First-principles data

α-Fe2O3 (R-3c); r2SCAN+U+rVV10; magnetic moment: 0.00 μB/atom [measured: saturation moment per atom = 0.002 μB (α (hematite), in a saturating field, along perpendicular to [111], weak ferromagnetic moment of canted antiferromagnet)]